PBEsol ΔSCF on HSE06 geometries gives a Si atom (bonded to 4 O at 1.59 to 1.82 Å; 2.9 Å from the defect's centre; 6.1 Å into the amorphous SiO2 from the other interface) at an O vacancy (charge +2; 4.6 Å into the amorphous SiO2 from the interface) in a stack of orthorhombic Hf0.5Zr0.5O2(100) on amorphous SiO2 (remark: atoms' shifts narrowly missed their lab check; one small model of the interface; the alloy is an ordered stand-in; atoms move off their sites; the frozen core made Si's shifts 12% too large in test molecules) a final-state (screening) part of the Si 2p shift (relative to the mean line inside the amorphous SiO2 without the defect) of -0.05 eV. rev-vdW-DF2 predicts that atomic Al adsorbed on Al-terminated RuAl(100) precovered with 14.9 Al per nm² (1.61 nm² cell) (remark: the layer is metastable) has a net Bader charge on the adsorbate of 0.09 e, a work function change on adsorption of 0.03 eV and a highest harmonic wavenumber of the adsorbate of 208 cm-1. rev-vdW-DF2 predicts that the reaction IrCp(CO)2* → Ir(cyclo[CCHCHCHCH])(CO)2* + H* on Ir(111) precovered with 7.4 O per nm² (1.61 nm² cell) (remark: this method missed its lab check on clean surfaces' barriers; the barrier may be far too high, as the path may not begin at the reactant's lowest pose; it binds differently on the clean surface) has an energy of the transition state less that on the clean surface, both relative to the gas of 2.11 eV. r²SCAN ΔSCF on r²SCAN+rVV10 geometries gives a C atom (bonded to H, 2 C and Ru; one of 5 alike) of intact adsorbed RuCpEt(CO)2 on clean TiN(100) (coverage 0.86 per nm²) (remark: not checked against measurements; the hole is probably overscreened in this small cell; a charge-transfer final state, so the main line may lie higher) a core-level C 1s binding-energy shift (relative to C bonded to H, 2 C and Ru in gaseous RuCpEt(CO)2, after adding the adsorbate-free surface's work function) of -2.45 eV and a final-state (screening) part of the C 1s shift (relative to C bonded to H, 2 C and Ru in gaseous RuCpEt(CO)2, after adding the adsorbate-free surface's work function) of -1.82 eV. PBEsol on HSE06 geometries gives Zr on Si's site next to interstitial Cu in α-quartz SiO2 in P3221 (charge 0, spin 1/2, about C1 symmetry) (remark: this charge is never the stable one) a net spin on all the Cu atoms of 0.42 electrons, a net spin on all the O atoms of 0.39 electrons, a net spin on all the Si atoms of 0.02 electrons and a net spin on all the Zr atoms of 0.18 electrons. rev-vdW-DF2 gives outward hopping of atomic F at the Rh(111) facet (the most weakly bound atom of an adsorbed layer of 5.3 F atoms/nm² (3 per cell), with the others left on the surface, from its most stable site 2.15 to 4.3 Å deep to that on the surface) (remark: not checked against measurements; a host atom moved far off its site; metastable, as a structure with a displaced host atom lies lower; a lower route may have been missed) an overall barrier (without zero-point energy) of 1.08 eV, a zero-point correction to the barrier of 0.01 eV and a rate prefactor (300 °C) of 1.7e+12 s⁻¹. DD-PBE0 on HSE06 geometries predicts that Si-site Au in 4H-carborundum (4H polytype, charge 0, spin 3/2, on the hexagonal site of Si, about C3v symmetry, nucleus: C with 4 Si at 1.87 to 1.89 Å, 4.77 Å from the atom with the most spin, mean of 6 alike) has an isotropic ¹³C hyperfine coupling a of 4.53 MHz, an axial ¹³C hyperfine coupling b (A∥ = a + 2b) of 1.58 MHz and a net spin on the atom (in its Voronoi cell) of 0.041 electrons. ωB97X-D3(BJ) predicts that HfI4 + Zn(C2H5)2 → Hf(C2H5)I3 + Zn(C2H5)I (gas-phase ligand exchange) has a reaction entropy at 298 K and 1 bar of 18.3 J/(mol K) and a zero-point contribution to the reaction enthalpy of -1.6 kJ/mol. CCSD(T)//ωB97X-D3(BJ) predicts that HfF4 + CH3CH(CH3)OH → Hf(CH3CH(CH3)O)F3 + HF (protonolysis, gas phase) (remark: the same calculation in ωB97M-V missed its lab check on activation energies; the saddle lies below the separated products; its basis overbinds saddles with such heavy atoms, so the barrier is probably too low) has an activation enthalpy at 298 K (from separated reactants, singlet path) of -19.7 kJ/mol. HISS predicts that a Ge dangling bond (backed by three O) near the interface of GeO2 on Ge(001) (3.7 Å into the amorphous GeO2 from interface 2, total charge 0, reaction: Ge• + H2O → Ge-OH + H) (remark: one path at one site in one model; the released atom ends up bonded, not free; not checked against measurements) has a reverse barrier of 1.73 eV. HSE06 on r²SCAN geometries predicts that an extra Ag atom in amorphous Si3N4 (Fermi level at mid-gap) (remark: not checked against measurements; a learned potential made the glass; the guest binds to a flaw of the glass in some cells) has a most stable charge state of 1 e. G0W0@ωB97X-D3(BJ)//ωB97X-D3(BJ) predicts that gaseous Mg(OH)(hfac) (name: (hexafluoroacetylacetonato)(hydroxo)magnesium) (remark: not checked against measurements) has a binding energy of occupied level 8 (counted from the highest, with levels of like energy grouped) of 15.8 eV, a binding energy of occupied level 9 (counted from the highest, with levels of like energy grouped) of 16.0 eV, a binding energy of occupied level 10 (counted from the highest, with levels of like energy grouped) of 16.4 eV, a binding energy of occupied level 11 (counted from the highest, with levels of like energy grouped) of 16.4 eV, a binding energy of occupied level 12 (counted from the highest, with levels of like energy grouped) of 17.2 eV and a binding energy of occupied level 13 (counted from the highest, with levels of like energy grouped) of 17.3 eV. ωB97M(2) with measured sublimation enthalpies predicts that the reaction Ru(hfac)2(CO)2(g) + 6 NH3(g) → Ru(s) + 6 HCN(g) + 6 CO(g) + H2(g) + 12 HF(g) (hfac: hexafluoroacetylacetonate) (remark: the same calculation in ωB97M-V missed its lab check) has a reaction enthalpy at 298 K of 7.86 eV. r²SCAN+rVV10 predicts that the Pt(001)/P4mm-BaTiO3(001)/Pt(001) junction in short circuit (17 cation planes thick, ending in TiO2, fcc Pt strained to fit the film, abrupt single-domain model, with Sn in place of all the outermost cations at its top interface, polarized toward the top interface, planes counted from the interface that the polarization points away from) (remark: not checked against measurements) has an out-of-plane polar cation-anion offset in cation plane 13 of 0.18 Å, an out-of-plane polar cation-anion offset in cation plane 14 of 0.17 Å, an out-of-plane polar cation-anion offset in cation plane 15 of 0.18 Å, an out-of-plane polar cation-anion offset in cation plane 16 of 0.16 Å and an out-of-plane polar cation-anion offset in cation plane 17 of 0.47 Å. r²SCAN gives an O atom (bonded to 1 In and 3 Zn; 3.83 Å from the defect) at an O vacancy (charge 0; the missing O was bonded to 2 In and 2 Zn; nearest metals In at 1.5 Å, Zn at 2.0 Å, In at 2.5 Å, Zn at 2.5 Å and Zn at 3.3 Å) in indium zinc oxide (amorphous, 1 In per 5 Zn) (remark: such values missed their lab check; a learned potential made the glass; includes a lasting rearrangement of the glass) a quadrupole coupling C_Q of ¹⁷O of -1.35 MHz and a field-gradient asymmetry η of 0.52. r²SCAN predicts that an O atom (bonded to 2 In and 2 Ga; 3.85 Å from the defect) at interstitial H (charge -1; as H on metal; nearest metals In at 1.8 Å, In at 2.0 Å, In at 3.0 Å, In at 3.4 Å and Ga at 3.5 Å) in indium gallium oxide (amorphous, 2 In per 1 Ga) (remark: such values missed their lab check; a learned potential made the glass; usually not the lowest form at this charge; includes a lasting rearrangement of the glass) has a quadrupole coupling C_Q of ¹⁷O of -2.08 MHz and a field-gradient asymmetry η of 0.42. PBEsol on HSE06 geometries predicts that Hf-site W in HfO2 (hafnium(IV) oxide) in #29 (charge -2, spin 1, about C1 symmetry, nucleus: Hf with 7 O at 2.04 to 2.30 Å and 1 W at 2.88 Å, 2.88 Å from the atom with the most spin) (remark: hardly checked against measurements for such a metal; this charge is never the stable one; the electron may be partly the host's own; the isotropic part lacks core polarization) has an isotropic ¹⁷⁷Hf hyperfine coupling a of -6.17 MHz and an axial ¹⁷⁷Hf hyperfine coupling b (A∥ = a + 2b) of -0.50 MHz. r²SCAN gives an O atom (bonded to 1 In and 3 Zn; 3.20 Å from the defect) at an O vacancy holding one H (charge +1; as H on metal; the missing O was bonded to 4 Zn; nearest metals Zn at 1.9 Å, Zn at 2.0 Å, Zn at 2.1 Å, Zn at 2.7 Å and Zn at 3.4 Å) in indium zinc oxide (amorphous, 1 In per 3 Zn) (remark: not checked against measurements; a learned potential made the glass; without the cell's charged background, about 0.2 eV higher per unit of positive charge; with the core hole its sign may differ) an initial-state O 1s binding-energy shift (relative to its element's mean in the defect-free film) of 0.17 eV and an initial-state O 1s binding-energy shift (relative to the same atom without the defect) of 0.09 eV. RPBE//rev-vdW-DF2 gives the reaction Si2H6* → SiH3SiH2* + H* on Si-terminated tetragonal WSi2(112) precovered with 8.0 Cl per nm² (1.24 nm² cell) (remark: the layer has a lower arrangement that the search missed; the saddle has no imaginary mode on a rigid slab; the surface itself rearranges; may include a further rebuilding of the surface; it binds differently on the clean surface) an energy of the transition state less that on the clean surface, both relative to the gas of 1.13 eV. r²SCAN on r²SCAN+rVV10 geometries predicts that a C atom (bonded to H and 2 N; C-N 1.33 to 1.35 Å) of intact adsorbed 1,2,4-triazole on bare Co(0001) (coverage 1.19 per nm²) has a Bader charge of C (ground state) of 1.06 e, a Bader charge of C (with the core hole, counting its charge) of -0.27 e, a local spin moment of C (ground state) of -0.01 μB, a local spin moment of C (with the core hole) of -0.11 μB and an adsorbate's gain of Bader electrons with the core hole (which overstates the charge transfer) of 0.71. harmonic transition-state theory on RPBE//rev-vdW-DF2 gives the reaction Al(N(CH3)2)3* + Ni(tmeda)Cl2* → Al(N(CH3)2)3Cl* + Ni(tmeda)Cl* on Al-terminated NiAl(100) (tmeda: tetramethylethylenediamine) (remark: a much lower path may exist) a log10 of the forward rate constant in s⁻¹ (200 °C, per site at unit coverages) of -8.3, a log10 of the forward rate constant in s⁻¹ (300 °C, per site at unit coverages) of -4.3, a log10 of the forward rate constant in s⁻¹ (400 °C, per site at unit coverages) of -1.6 and a log10 of the backward rate constant in s⁻¹ (300 °C, per site at unit coverages) of -0.3. HSE gives Si-site C adjacent to Si-site Ti in β-trisilicon tetranitride in #176 (in its lowest form at each charge) (remark: the supercell may bias an open shell's anisotropy; its two charges lie on unlike sites or axes; it may have changed its form; not checked against measurements) a transition level above the valence band top at -2% biaxial strain in the (001) plane (0/-1) of 3.498 eV. r²SCAN+rVV10 predicts that OH adsorbed on AlN(10-10), with one OH on each top Al and one H on each top N (coverage 1.08 per nm², intact) (remark: not checked against measurements; the surface is metastable, as it has a lower form; at best metastable, as a reacted form is lower in r2SCAN+rVV10; a bond of the surface opens) has an adsorption energy (negative if bound) of -0.68 eV. G0W0@ωB97X-D3(BJ)//ωB97X-D3(BJ) predicts that gaseous Cr(C6H6)(CO)2 (name: (benzene)dicarbonylchromium) (remark: not checked against measurements; a ground state's spin is unsure) has a binding energy of occupied level 13 (counted from the highest, with levels of like energy grouped) of 15.0 eV, a binding energy of occupied level 14 (counted from the highest, with levels of like energy grouped) of 15.3 eV, a binding energy of occupied level 15 (counted from the highest, with levels of like energy grouped) of 15.4 eV, a binding energy of occupied level 16 (counted from the highest, with levels of like energy grouped) of 16.4 eV, a binding energy of occupied level 17 (counted from the highest, with levels of like energy grouped) of 18.0 eV and a binding energy of occupied level 18 (counted from the highest, with levels of like energy grouped) of 18.1 eV. HSE gives Ga-site Be adjacent to Ga-site Mn in GaN (gallium mononitride) (charge +1, spin 1, about Cs symmetry, nucleus: Ga with 4 N at 1.92 to 2.04 Å, 3.19 Å from the atom with the most spin, mean of 2 alike) (remark: the isotropic part lacks core polarization) an isotropic ⁶⁹Ga hyperfine coupling a of 28.8 MHz and an axial ⁶⁹Ga hyperfine coupling b (A∥ = a + 2b) of 2.28 MHz. harmonic transition-state theory on optB88-vdW//rev-vdW-DF2 predicts that surface-bound Si(CH3)3(N(C(CH3)(NCH3))(CH3)) splitting into surface-bound Me-amd and Si(CH3)3 on Ni(111) (Me-amd: N,N'-dimethylacetamidinate) (remark: the same calculation in rev-vdW-DF2 missed its lab check on barriers) has a log10 of the forward rate constant in s⁻¹ (200 °C) of 2.9, a log10 of the forward rate constant in s⁻¹ (300 °C) of 4.7, a log10 of the forward rate constant in s⁻¹ (400 °C) of 6.0, a log10 of the backward rate constant in s⁻¹ (300 °C, per site at unit coverages) of -2.6 and a log10 of the reaction probability per collision from the gas (300 °C) of -3.5. transition-state theory on r²SCAN+rVV10 predicts that a lone Ti adatom on biaxially stretched single-layer WS2 (3% tensile strain) (remark: this method missed its lab check on barriers; may depend on the cell and k-mesh) has a rate per path of hopping in the easiest direction (25 °C) of 120000 s⁻¹, a rate per path of hopping in the easiest direction (100 °C) of 4.3e+06 s⁻¹, a rate per path of hopping in the easiest direction (250 °C) of 2.4e+08 s⁻¹ and a rate per path of hopping in the easiest direction (400 °C) of 2.3e+09 s⁻¹. PBE0-D3(BJ)//ωB97X-D3(BJ) predicts that the gas-phase dissociative ionization e⁻ + SnCl2(NMe2) → SnCl2 + NMe2⁺ (rearranged) + 2 e⁻ (remark: not checked against measurements) has a thermochemical threshold energy at 0 K of 6.94 eV. PBEsol ΔSCF on HSE06 geometries predicts that an O atom (bonded to 3 Al at 1.73 to 2.00 Å; 2.4 Å from the defect's centre; 2.1 Å into the amorphous Al2O3 from the interface) at Zn on Al's site (charge -1; 0.2 Å into the amorphous InGaZn4O7 from the interface) in a stack of a-Al2O3/a-InGaZn4O7 stack (remark: atoms' shifts narrowly missed their lab check; one small model of the interface) has a core-level O 1s binding-energy shift (relative to the same atom without the defect) of -0.70 eV, an initial-state part of the O 1s shift (relative to the same atom without the defect) of -0.70 eV and a final-state (screening) part of the O 1s shift (relative to the same atom without the defect) of 0.00 eV. HSE06 on r²SCAN geometries predicts that InGaZnO4 in the R3m structure with 11.1% Mn occupancy of the In positions (dopant density 1.4×10²¹ cm⁻³) (crystal with Ga and Zn in separate layers, periodic array of neutral dopants, at the undoped r2SCAN lattice, no spin-orbit coupling) (remark: not checked against measurements) has a mean energy of the minority-spin Mn d level in the conduction band (above the valence band edge) of 5.88 eV, a bottom of the minority-spin Mn d level in the conduction band (above the valence band edge) of 5.27 eV, a top of the minority-spin Mn d level in the conduction band (above the valence band edge) of 6.99 eV, a filling of the minority-spin Mn d level in the conduction band of 0.0 % and a share on Mn of the minority-spin Mn d level in the conduction band of 68 %. r²SCAN predicts that a Si dangling bond (backed by three C) with added OH near the interface of SiO2 on the polar faces of 4H-SiC (model 3) (0.7 Å into the 4H-SiC from interface 1, the Si face, (0001), of 4H-SiC against SiO2) (remark: one site in one model; the site was built around H, so may be tight; a lower structure may be missing; its depth differs with its charge; not checked against measurements) has a binding energy (positive if bound) relative to a free OH radical (charge 0 before and after) of 5.55 eV, a binding energy (positive if bound) relative to a free OH radical (Fermi level at the VBM of 4H-SiC) of 4.48 eV, a binding energy (positive if bound) relative to a free OH radical (Fermi level at mid-gap of 4H-SiC) of 5.55 eV and a binding energy (positive if bound) relative to a free OH radical (Fermi level at the CBM of 4H-SiC) of 5.38 eV. G0W0@ωB97X-D3(BJ)//ωB97X-D3(BJ) predicts that gaseous S(NEtMe)2 (name: bis(ethylmethylamido)sulfur) (remark: not checked against measurements) has a binding energy of occupied level 19 (counted from the highest, with levels of like energy grouped) of 21.2 eV, a binding energy of occupied level 20 (counted from the highest, with levels of like energy grouped) of 21.8 eV, a binding energy of occupied level 21 (counted from the highest, with levels of like energy grouped) of 22.9 eV, a binding energy of occupied level 22 (counted from the highest, with levels of like energy grouped) of 24.1 eV, a binding energy of occupied level 23 (counted from the highest, with levels of like energy grouped) of 27.8 eV and a binding energy of occupied level 24 (counted from the highest, with levels of like energy grouped) of 28.8 eV.